{"compound": "Nb2YN4", "space_group": "C2/m", "method": "PET-MAD, harmonic (on a structure that the potential relaxed and DFT didn't)", "lowest optical phonon at Γ (negative if imaginary) by a learned potential [cm⁻¹]": 109, "highest phonon at Γ without the LO shift by a learned potential [cm⁻¹]": 708, "lowest phonon among the waves that double the cell (negative if imaginary) by a learned potential [cm⁻¹]": 51, "most imaginary phonon (negative, or 0 if there is none) by a learned potential [cm⁻¹]": 0, "top of the phonon spectrum by a learned potential [cm⁻¹]": 708, "mean phonon frequency by a learned potential [cm⁻¹]": 341}
{"compound": "BiPbRbF6", "space_group": "Imm2", "method": "PET-MAD, harmonic (on a structure that the potential relaxed and DFT didn't)", "lowest optical phonon at Γ (negative if imaginary) by a learned potential [cm⁻¹]": 10, "highest phonon at Γ without the LO shift by a learned potential [cm⁻¹]": 388, "lowest phonon among the waves that double the cell (negative if imaginary) by a learned potential [cm⁻¹]": -10, "most imaginary phonon (negative, or 0 if there is none) by a learned potential [cm⁻¹]": -10, "top of the phonon spectrum by a learned potential [cm⁻¹]": 419}